Calculated properties

According to DLPNO-CCSD(T)/CBS//B3LYP-D4 plus ωB97M-V/SMD solvation with no outer waters and a literature proton hydration energy, the aqueous equilibrium [Ag(C5H7O2)(H2O)] ⇌ [Ag(C5H7O2)(OH)]⁻ + H⁺ (ligand, in any protonation state: acetylacetonate) (remark: the same calculation in ωB97M-V/SMD missed its lab check; the method's mean absolute error on like measurements is 4.4 log units) has a pKa at 25 °C of 13.0.
At the r²SCAN+rVV10 level, polar orthorhombic (Pca21) HfO2 with Y on 6.25% of the cation sites and compensating vacancies on 1.56% of the O sites ((001) film at +1% biaxial strain, one quasi-random Hf30Y2O63 cell, lowest unconstrained path found for polarization reversal in 32 formula units) (remark: not checked against measurements; the path passes a structure below both polar states) shows a switching barrier of 23.7 meV per formula unit.
At the r²SCAN on HSE06 geometries level, a F atom occupying a C lattice site neighboring a vanadium atom occupying a Si lattice site in 4H-SiC (4H polytype, charge +1, spin 3/2, on the hexagonal site of C and the quasi-cubic site of Si, about C1 symmetry, nucleus: Si with 4 C at 1.85 to 1.89 Å, 3.08 Å from the atom with the most spin) (remark: this charge is never the stable one; a state with opposed spins is lower; the ground state is unsure; the isotropic part lacks core polarization) shows an isotropic ²⁹Si hyperfine coupling a of -22.4 MHz and an axial ²⁹Si hyperfine coupling b (A∥ = a + 2b) of -0.73 MHz.
According to r²SCAN with semicore states, a Zn atom (bonded to 4 O at 1.87 to 2.13 Å) in a-Ga-Zn-O (cation ratio Ga:Zn = 1:5) (no defects, quench #7) (remark: such values missed their lab check; a learned potential made the glass) has a quadrupole coupling C_Q of ⁶⁷Zn of 26.0 MHz.
According to RPBE on r²SCAN geometries, Mg interstitial in a-Ni60Nb40 (optimized from starting points in the largest free-volume pockets, avg. over sites) (remark: the same calculation in r2SCAN missed its lab check; a learned potential made the glass; other atoms move most in some hops; single hops understate the barrier to diffusion) has a barrier of the easiest single hop of 1.52 eV.
According to DFT-HSE06, Fe on Si's site near the interface of pseudomorphic Si0.75Ge0.25 on Si(001) (distance from interface 1 into Si0.75Ge0.25 = 2.1 Å, 4 bonds to Si) (remark: one site in one model; this method missed its lab check) has an isotropic Fe-57 hyperfine coupling of the atom with the most spin (charge state -2) of -12.2 MHz.
According to DFT-r2SCAN, S migration by the interstitial mechanism in W (space group Pm-3n) (at the highest saddle for diffusion in three dimensions, S next to 5 W) (remark: rough, from a coarse k-mesh) has a relaxation volume of 16.9 Å³.
According to HISS, the vacancy-O pair (V_Ge–O_i) in diamond-cubic Ge (space group Fd-3m) (total magnetization (μB): 1 for q = -1, 0 for q = -2) (remark: from an extrapolated curve; such barriers missed their lab check, and real ones can be far lower) has a classical capture barrier from the configuration-coordinate curves (hole capture at charge -2) of 0.75 eV.
According to r²SCAN + Landauer transport, the C54 TiSi2 (131) twin boundary with Sn substituting for Ti (1.37 nm⁻² solute, setting a < b < c) (remark: this method missed its lab check on pure metals' clean boundaries; may not be converged) has a specific resistance added to the clean boundary's of 0.050 fΩ m², a specific resistance of 1.99 fΩ m², a mean electron reflection probability of 55.4 % and a Landauer conductance per area of 0.2786 ×10¹⁵ S/m².
At the rev-vdW-DF2//r²SCAN+rVV10 level, the reaction O-Ti(NMe2)3* + H2O → O-Ti(NMe2)2(OH)* + HNMe2 (co-reactant's ligand exchange; following O-H* + Ti(NMe2)4 → O-Ti(NMe2)3* + HNMe2; the grafted Ti is bonded to two O and one OH of the surface) on amorphous Ta2O5 with a surface OH concentration of 4.7 per nm² (in-plane supercell area 1.27 nm²) (remark: r2SCAN+rVV10 missed its lab check on barriers; a barrierless path may exist; a higher saddle may lie on the way; a lower path may exist; one patch of a glass that a learned potential made; other bonds change too) shows an activation barrier (from the adsorbed state) of 0.36 eV, a transition-state energy (relative to the separated reactants) of -0.45 eV and a reverse barrier (from the adsorbed products) of 0.62 eV.
At the DFT-r2SCAN level, copper on the aluminum sublattice at the Al-core 30° Shockley partial dislocation in aluminum arsenide AlAs (space group F-43m) (Burgers vector 1/6⟨112⟩, line along ⟨110⟩, glide plane (111), core structure: glide set, with its core atoms paired along the line, one defect per 16.1 Å of line) shows a distance from Cu to its nearest atom (at the core, charge 0) of 2.31 Å, a Löwdin charge of Cu (at the core, charge 0) of 0.73 e, a distance of its best site from the core's centre (charge 0) of 0.6 Å and an excess Voronoi volume of its best site in the clean core (charge 0) of 1.9 %.
At the HSE06-D3(BJ)//r²SCAN+rVV10 level, the reaction O-H* + O-TiCl3* → (O)2TiCl2* + HCl (later ligand exchange; following O-H* + TiCl4 → O-TiCl3* + HCl; the grafted Ti is bonded to two O and one OH of the surface) on hydroxylated monoclinic HfO2(001) surface bearing 7.6 bridging OH per nm² (A_cell = 1.06 nm²) shows a calculated gap of the thin slab with its surface states (before the step) of 4.09 eV, a highest occupied level of the slab (before the step, relative to vacuum) of -8.38 eV, a lowest unoccupied level of the slab (before the step, relative to vacuum) of -4.29 eV, a calculated gap of the thin slab with its surface states (after the step, with any gaseous product gone) of 3.72 eV, a highest occupied level of the slab (after the step, with any gaseous product gone, relative to vacuum) of -7.64 eV and a lowest unoccupied level of the slab (after the step, with any gaseous product gone, relative to vacuum) of -3.92 eV.
According to DFT-HSE06, the N-W pair (NO–WHf) in ordered Hf0.5Zr0.5O2 (space group Pc) (polar orthorhombic phase, Hf and Zr in alternate (001) planes, charge 0, spin 1/2, on the O site with 2 Hf and 1 Zr at a mean 2.11 Å, about C1 symmetry, nucleus: O with 1 W at 2.09 Å, 2 Zr at 2.14 to 2.28 Å and 1 Hf at 2.38 Å, 2.09 Å from the atom with the most spin) has a principal ¹⁷O hyperfine value (smallest in size) of 2.15 MHz, a principal ¹⁷O hyperfine value (middle in size) of 3.71 MHz, a principal ¹⁷O hyperfine value (largest in size) of -9.63 MHz and a core-polarization part of the isotropic ¹⁷O hyperfine coupling of 1.58 MHz.
According to r²SCAN on HSE06 geometries, the Si-Y pair (SiZr–YZr) in baddeleyite (ZrO2) (charge 0, spin 1/2, about C1 symmetry, nucleus: Zr with 7 O at 2.05 to 2.27 Å, 2.27 Å from the atom with the most spin) (remark: a lower, rearranged state exists; the isotropic part lacks core polarization; in a test radical the isotropic part was over 25% off the all-electron value) has an axial ⁹¹Zr hyperfine coupling b (A∥ = a + 2b) of 0.42 MHz.
According to rev-vdW-DF2, the MoF* → Mo* + F* step on Si-terminated Mo3Si(110) carrying a preadsorbed fluorine density of 5.9 per nm² (slab cell with a surface area of 1.35 nm²) (remark: the barrier may be too high, as the path starts above the reactants' lowest state; the layer rearranges into a higher form than its reference, and a lower one may exist) has a Mo-F distance in the transition state (breaking bond) of 3.52 Å, a magnitude of the transition state's imaginary frequency (rigid slab) of 49 cm-1, a net Bader charge on the adsorbate in the transition state of -0.66 e and a zero-point correction to the forward barrier of 0.00 eV.
According to HSE06 on r²SCAN+rVV10 geometries, bilayer ZnCl2 with CdI2-type layers in parallel AbC BcA registry (stacking order: bottom → top, anions: uppercase) (remark: not checked against measurements) has a calculated band gap of 6.0 eV.
At the LAK on r²SCAN geometries level, an In atom (bonded to 5 O at 2.06 to 2.31 Å) (the lower in coupling of 2 such) in a-InGaZnO (In:Ga:Zn = 4:1:1) (no defects, quench #5) (remark: such values missed their lab check, which had only other elements; a learned potential made the glass) shows a quadrupole coupling C_Q of ¹¹⁵In of -225 MHz.
According to PBEsol ΔSCF on r²SCAN+rVV10 geometries, a Cl atom (bonded to Ga of the surface) of reacted SiHCl3 (split into Cl2HSi (on As) and Cl (on Ga)) on bare, unpassivated (110) GaAs (surface coverage 0.74 nm⁻²) (remark: not checked against measurements; other products may be lower) has a core-level Cl 2p3/2 binding-energy shift (relative to Cl bonded to Si in gaseous SiHCl3) of -3.70 eV.
According to DFT-r2SCAN, a free-standing (111) slab, 1.09 nm thick, of Al2Sc intermetallic (space group Fd-3m) (slab of 9 atomic planes cleaved to leave Al 1.64 Å above the underlying Sc plane on each face, conduction along [1-21] at 300 K) (remark: not checked against measurements) has a ballistic conductance per width of 7.60 G₀/nm, a ballistic conductance per cross-sectional area of 0.540 ×10¹⁵ S/m², a ratio to the bulk's ballistic conductance per area of 0.986 and a ratio to the bulk's conductivity (at the same constant relaxation time) of 0.963.
According to HSE06 on r²SCAN geometries, AlP (F-43m) with Se replacing 1.56% of the P atoms (3.8×10²⁰ cm⁻³) (periodic charge-neutral doping, pristine r2SCAN lattice constants, SOC not included) (remark: this method missed its lab check) has a Fermi level above the valence band edge of 2.496 eV, an optical effective mass of the electrons of 0.369 m_e and a unscreened plasma energy of 1.19 eV.
At the r²SCAN+rVV10 level, the reaction N-Ta(NtBu)(NEt2)2* + NH3 + NH3 → N-Ta(NtBu)(NH2)(NEt2)* + HNEt2 + NH3 (co-reactant's ligand exchange; following N-H* + Ta(NtBu)(NEt2)3 → N-Ta(NtBu)(NEt2)2* + HNEt2; the grafted Ta is bonded to one NH of the surface) on β-Si3N4(0001) with 6.0 NH2 and 6.0 NH per nm² (1.50 nm² cell) (remark: charges from the smooth valence density) shows a Bader charge of the reacting Ta atom at the transition state of 2.51 e.
At the DFT-r2SCAN level, ZrAl3 intermetallic (space group I4/mmm) (D0_23, relaxed tension along [110]) shows a true tensile stress (at 15% tensile strain) of 18.0 GPa, a true tensile stress (at 17.5% tensile strain) of 18.5 GPa and a true tensile stress (at 20% tensile strain) of 18.1 GPa.
According to DFT-r2SCAN, an O atom (bonded to 3 In and 1 Ga; 3.41 Å from the defect) at an O vacancy holding two H (charge +2; as one H on metal and a hydroxyl; the missing O was bonded to 2 In and 2 Ga; nearest metals Ga at 2.0 Å, In at 2.3 Å, Ga at 2.3 Å, In at 3.0 Å and In at 3.3 Å) in a-In-Ga-O (cation ratio In:Ga = 1:1) (remark: not checked against measurements; a learned potential made the glass; without the cell's charged background, about 0.2 eV higher per unit of positive charge; with the core hole its sign may differ) has an initial-state O 1s binding-energy shift (relative to its element's mean in the defect-free film) of -0.01 eV and an initial-state O 1s binding-energy shift (relative to the same atom without the defect) of 0.11 eV.
According to r²SCAN+rVV10, vacancy-compensated Na-doped HfO2 (monoclinic, P21/c) with 6.25% Na on cation sites and 4.69% vacancies on O sites (zero external stress, random alloy modelled by one Hf30Na2O61 SQS) has a mean Born effective charge of Na of 1.11 e, a mean Born effective charge of Hf of 5.04 e and a mean Born effective charge of O of -2.51 e.